Calculated properties

compound, space group, functional, remark, result
tetragonal MnPtCu2, "I4/mmm, #139", DFT-r2SCAN, -, density of states at the Fermi level with spin-orbit coupling 0.35 per eV per atom; cohesion energy calculated with SO coupling 4.34 eV/atom
Mg2Pd4AuSb, R-3m, DFT-r2SCAN, -, colour parameter L* 73; CIELAB red-green coordinate a* 5; CIE b* 1; CIELAB chroma C* 5
hexagonal YCo3Zn2, "P6/mmm, #191", DFT-r2SCAN, -, average Bader charge of Y 1.69 e; average Bader charge of Co -0.38 e; average Bader charge of Zn -0.28 e
tetragonal Na3Ba4Mg, "P4/mmm, #123", DFT-r2SCAN, -, cell volume per atom 49.9 Å^3/atom
LaRu2Sn2, I4/mmm, DFT-r2SCAN, -, V_zz at the La nucleus -15.3 ×10²¹ V/m²; quadrupole asymmetry parameter for lanthanum 0.00; La NQCC (absolute value) 76.1 MHz; highest pure quadrupole resonance frequency of lanthanum 16.3 MHz; V_zz at the Ru nucleus 1.60 ×10²¹ V/m²; quadrupole asymmetry parameter for ruthenium 0.00
monoclinic Cs2BeS2, "P21/c, #14", r²SCAN+rVV10, -, "electron DOS mass m_de 0.43 m_e; effective density of states in the conduction band at 300 K 7e+18 cm^-3; gap to the next-higher conduction band 0.11 eV; hole eff. mass 4.0 m_e; m*_DOS,h 6.1 m_e; effective density of states in the valence band at 300 K 3.7e+20 cm^-3"
tetragonal ZrNbPd, "P4/nmm, #129", DFT-r2SCAN, -, "ε″ (interband, 0.5 eV) 76; ε″ (interband, 0.75 eV) 53; ε″ (interband, 1 eV) 47; ε″ (interband, 1.25 eV) 32; ε″ (interband, 1.5 eV) 27; ε″ (interband, 2 eV) 24"
BaGd2O4, Pnma, r²SCAN shifted to the HSE06 gap, -, n(0) 2.00; high-frequency relative permittivity 3.99; index of refraction n for 589 nm light 2.03; long-wavelength Δn 0.030; optical anisotropy Δn (589 nm) 0.032; V-number 39
monoclinic C10H18CuN2O8, "P21/c, #14", r²SCAN+rVV10, -, "electron DOS mass m_de 11 m_e; effective density of states in the conduction band at 300 K 9e+20 cm^-3; separation between the lowest conduction band and the next one of the same spin 1.73 eV; hole eff. mass 13 m_e; m*_DOS,h 9.8 m_e; effective density of states in the valence band at 300 K 7.7e+20 cm^-3"
BaLa4In5, P4/mmm, DFT-r2SCAN, -, width of the hyperbolic frequency range 0.00 eV; mean imaginary part of the interband dielectric function from 800 to 2500 nm 35
Sc2ZrNbO, P4/mmm, DFT-r2SCAN, "metallic, and in good metals electrons carry most of the heat", Pugh ratio (K/G) 1.87; speed of longitudinal sound waves 6.22 km s⁻¹; speed of sound (transverse waves) 3.47 km s⁻¹; mean acoustic wave velocity 3.87 km s⁻¹; T_D 444 K; amorphous limit of the lattice thermal conductivity 1.1 W m-1 K-1
Ca3Sn13, Amm2, DFT-r2SCAN, -, formation energy from the elements -0.18 eV/atom